One Ar atom in amorphous Si42C10O64 cell representing H-free SiOC with 9 at.% C (most stable site in a single supercell, center 3.45 Å from the nearest unperturbed host atom, shortest guest–host distance d(Ar–O) = 3.45 Å) was studied in r²SCAN on r²SCAN+rVV10 geometries (remark: not checked against measurements; the glass is a bond-switching model), where its E_sol (vs. free gas, < 0 if bound) equals -0.09 eV. Within r²SCAN on r²SCAN+rVV10 geometries, a surface Ni atom (bonded to 6 Al and 4 Ni, and to O of the adsorbate; 0.1 Å below the adsorbate-free surface's top heavy atom) beside adsorbed atomic O on clean NiAl(110) (adsorption density 1.08 nm⁻²) is found to have a Ni Bader charge (ground state) of -1.12 e and a Bader charge on core-ionised Ni, counting the hole's positive charge of -0.48 e. Within r²SCAN+rVV10, NH over Ru(0001) partly covered by a (2×2) O adlayer of one-quarter monolayer in hcp threefold hollows (molecular adsorbate, areal density 0.99 nm⁻²) is found to have a surface distortion energy of 0.25 eV, a distortion energy of the adsorbate, E_dist,ads of 0.01 eV, an interaction energy of the strained adsorbate and surface in the distortion/interaction analysis of -4.98 eV, a nonlocal dispersion component of E_ads of -0.17 eV, a ΔZPE of adsorption of 0.19 eV and a highest harmonic wavenumber of the adsorbate of 3463 cm^-1. Within RPBE//r²SCAN+rVV10, the etch step (*O)2SiF2 + HF(g) + H2O(g) → (*O)SiF3 + *OH + H2O(g) (HF breaking the Si-O back bond, with H2O as the proton's relay) on amorphous SiO2 with an OH coverage of 4.1 nm⁻² (initial bond lengths at one Si site: Si–F 1.58 and 1.58 Å, Si–O 1.59 and 1.61 Å, cell area 1.45 nm²) (remark: r2SCAN+rVV10 missed its lab check on barriers; a better way to the gas may need less; one patch of a glass that a learned potential made; one site of one small amorphous model; the reference surface relaxed to a lower form; the surface is metastable, as it has a lower form) is found to have an effective barrier including desorption, defined as the largest rise from any state to a later state of 1.04 eV. Ga-substituted tetragonal MoSi2(112) (Si-terminated, one Si → Ga, site depth 0.5 Å) was studied in RPBE on rescaled rev-vdW-DF2 geometries (remark: the same calculation in rev-vdW-DF2 missed its lab check on pure metals), where its substitution energy E_sub with GaH3 gas minus 3/2 H2 as the Ga reservoir and solid Si as the Si reservoir equals -1.12 eV and its impurity segregation energy, E(this site) − E(same site type 4.4 Å deep) equals -0.64 eV. a perovskite SrHfO3 supercell of 8 formula units with 1 Sr replaced by Hf and another 1 Sr removed (lowest arrangement found, stress-free, space group Pmm2, pseudocubic axes a ≤ b ≤ c, single domain at 0 K and fixed strain) was studied in PBEsol (remark: the same calculation in r2SCAN+rVV10 missed its lab check), where its avg. static dielectric constant κ equals 29.2, its zero-frequency relative permittivity along a equals 37.0, its static relative permittivity along the b axis equals 25.8 and its static k value in the c direction equals 24.9. Interstitial B at the 1/2⟨110⟩ 60° dislocation in Rh (space group Fm-3m) (Burgers vector 1/2⟨110⟩, line along ⟨110⟩, glide plane (111), one defect per 8.0 Å of line) was studied in PBEsol, where its bulk value of the shortest B bond length equals 2.02 Å and its Löwdin charge of B in the bulk equals -0.69 e. Within r²SCAN + T-matrix and Boltzmann transport, Ti_{Al} in cubic aluminum phosphide (N_defect = 1e20 cm^-3, charge state +1, free-carrier scattering omitted) (remark: this method missed its lab check on dopants that give free carriers; the defect's scattering is probably a little low) is found to have a lattice thermal conductivity reduction at 300 K of 44 % and an additional thermal resistivity at 300 K of 7.3 m K/kW. the dissociative (e,2e) reaction of gas-phase MoOF2 leading to neutral MoF2 and the O⁺ ion was studied in CCSD(T)//ωB97X-D3(BJ) (remark: not checked against measurements; a large triples correction), where its thermochemical threshold Eth(0 K) equals 20.37 eV. Within r²SCAN+rVV10//rev-vdW-DF2, the reaction MoHCp(CO)3* → MoCp(CO)3* + H* on Mo(110) (remark: the same calculation in rev-vdW-DF2 missed its lab check; it probably has a faster way to split) is found to have a forward barrier Ea,fwd, referenced to the adsorbed reactant of 0.01 eV and a transition-state energy referenced to the vapour-phase reactant of -5.97 eV. Within ωB97X-D3(BJ), the gas-phase proton-transfer reaction BBr3 + HI → BBr2I + HBr is found to have a first reactant's reacting B–Br bond length of 1.89 Å, a Mayer bond index for the B-Br bond that reacts in the first reactant of 1.38, a q(B) (Hirshfeld, reactant 1) of 0.09 e, a H–I interatomic distance for the bond undergoing reaction in the second reactant of 1.61 Å and a second-reactant Mayer bond order for the H–I bond that undergoes reaction of 0.99. LiPtGa2 (space group Fm-3m) (averaged over orientations, single crystal with fully diffuse surfaces) was studied in r²SCAN + a Boltzmann size-effect model (remark: not checked against measurements; its bulk resistivity comes from a calculation that missed its lab check), where its ρ(295 K) of a square wire, w = h = 5 nm equals 32.0 micro-ohm cm, its ρ(295 K) of a square wire, w = h = 10 nm equals 21.2 micro-ohm cm, its ρ(295 K) of a square wire, w = h = 20 nm equals 15.7 micro-ohm cm and its ρ(295 K) of a square wire, w = h = 50 nm equals 12.5 micro-ohm cm.